DFT results

Task: estimate the PBE0-D3(BJ)//ωB97X-D3(BJ) result for the gas-phase ion-pair formation e⁻ + IrCp(CO)(SMe2) → IrCp(CO)⁻ + Me2S⁺ + e⁻ (remark: not checked against measurements).
Answer: thermochemical threshold Eth(0 K) 9.08 eV

Q: What does r²SCAN+rVV10 give for the removal of one surface atom as GeBr(g) on initially bare Ge(100), with buckled dimers (p(2×2)), after adsorbing 3.1 Br per nm² (1.28 nm² cell) (remark: not checked against measurements; an upper bound)?
A: The ΔE_rem (minimum over sites found, any ligands supplied by the surface) is 4.47 eV.

Q: What does RPBE//rev-vdW-DF2 give for the reaction Pt(MeCp)(CH3)* → Pt(MeCp)* + CH3* on Si-terminated PtSi(011) (axes b < a < c) (remark: this method puts whole depositions too far uphill)?
A: The reaction energy E_rxn, non-interacting separate adsorbates is -1.18 eV.

Q: What does r²SCAN + transition-state theory give for an O vacancy holding one H in amorphous In-Ga-Zn oxide (In:Ga:Zn = 2:1:1) (mean over sites) (remark: a learned potential made the glass; not checked against measurements)?
A: The log10(rate/s⁻¹) at T = 100 °C, metal-bound H hopping to another metal by the lowest-barrier path, charge +1 is -9.5, the log10(rate/s⁻¹) at T = 250 °C, metal-bound H hopping to another metal by the lowest-barrier path, charge +1 is -3.0 and the log10(rate/s⁻¹) at T = 400 °C, metal-bound H hopping to another metal by the lowest-barrier path, charge +1 is 0.6.

Q: What does RPBE-D3//r²SCAN+rVV10 give for adsorption structure of SiH3(NiPr2) on dehydrated a-SiO2 bearing 1.4 free OH nm⁻² and strained, surface-exposed silicon atoms (coverage 0.69 per nm², reacted: split into SiC6H16N (on O) and H (on Si), 1 Si-H bond opened) (remark: the same calculation in r2SCAN+rVV10 missed its lab check; one small patch, and a learned potential made the glass; the surface is metastable, as it has a lower form; other products may be lower)?
A: The ΔE_ads, reactive, from the gas phase (exothermic < 0) is -3.03 eV.

Q: What does r2SCAN meta-GGA give for an O atom (bonded to 4 Zn; 3.38 Å from the defect) at interstitial H (charge -1; as a hydroxyl; nearest metals Zn at 2.4 Å, Zn at 2.4 Å, Zn at 2.6 Å, Zn at 2.6 Å and Zn at 2.7 Å) in amorphous Ga-Zn oxide (Ga:Zn = 1:5) (remark: not checked against measurements; a learned potential made the glass; metals trap two of the electrons, and in HSE06 such forms are almost never as stable as charge +1; includes a lasting rearrangement of the glass; without the cell's charged background, about 0.2 eV higher per unit of positive charge; with the core hole its sign may differ)?
A: The ΔEB(O 1s, initial state) with respect to the pristine-film O average is 0.62 eV and the initial-state O 1s core-level binding energy shift relative to the same atom in the defect-free structure is 0.06 eV.

Task: estimate the r2SCAN meta-GGA result for F migration by the vacancy mechanism in bixbyite In2O3 (space group Ia-3) (path: the lowest for long-range travel, on O's site, paired with a vacancy of O, charge +3) (remark: the pair may not be bound; a rival form or path lies close; not checked against measurements).
Answer: migration volume (positive if pressure raises the barrier) 3.1 Å3, rate of change of the diffusion barrier with equibiaxial tensile strain in the (001) plane, lowest value over orientations -68 meV/%, biaxial strain sensitivity of the activation energy for migration, (001) plane, tension positive, signed maximum over orientations -3 meV/%, lower limit over orientations of the slope of hopping barrier versus tensile strain, uniaxial loading along [110] -48 meV/% and maximum strain derivative of the migration barrier over orientations, uniaxial stress along [110] (tensile strain positive) 30 meV/%

Q: What does rev-vdW-DF2 give for a 5-layer stack of MoS2 in AbA CaC BcB AbA BaB stacking (sites lettered from the bottom, anions in capitals) (remark: not checked against measurements)?
A: The in-plane lattice constant held at the single-layer value is 3.163 angstrom, the Eb per interface is 22.69 meV/Å², the electrostatic potential jump from the vacuum below to the vacuum above is 189.2 mV and the out-of-plane 2D polarization (positive upward) is 1.675 pC/m.

Q: What does RPBE on rescaled rev-vdW-DF2 geometries give for Sb substituting for one Si atom in the outermost atomic layer of Si-terminated CoSi2(111) (remark: the same calculation in rev-vdW-DF2 missed its lab check on pure metals; the thin clean slab is slightly more stable with its upper planes slid)?
A: The ΔE_sub (Sb from SbH3(g) − 3/2 H2(g), Si to Si(s)) is -1.48 eV and the seg. energy (ref. like site at depth 6.1 Å, negative favors this site) is -2.20 eV.

Task: estimate the r2SCAN meta-GGA result for ScPtP (scandium platinum phosphide) (space group Pnma) (r2SCAN structure, axes b < a < c) (remark: its Fermi surface is small, so slight doping could change this greatly).
Answer: average Fermi velocity 3.95 ×10⁵ m/s

Task: estimate the PBEsol ΔSCF on r²SCAN+rVV10 geometries result for a C atom (in C2H6ClSi; bonded to 3 H and Si; one of 2 alike) of reacted SiMe2Cl2 (split into C2H6ClSi (on Cu) and Cl (on Cu)) on adsorbate-free Cu(111) (coverage 1.14 per nm²) (remark: not checked against measurements; other products may be lower).
Answer: core-level C 1s binding-energy shift (relative to C bonded to 3 H and Si in gaseous SiMe2Cl2, after adding the adsorbate-free surface's work function) -1.95 eV

Task: estimate the B2GP-PLYP-D3(BJ)//ωB97X-D3(BJ) result for the gas-phase dissociative ionization e⁻ + SiF2(OSiMe3) → SiF(OSiMe3)⁺ + F + 2 e⁻ (remark: not checked against measurements).
Answer: thermochemical threshold Eth(0 K) 13.54 eV